Calculated properties

crystal, functional, mean atomic volume [A^3/atom]
anti-La2O3-type Mg3N2, PET-MAD-S 1.6 (machine-learned potential), 11.4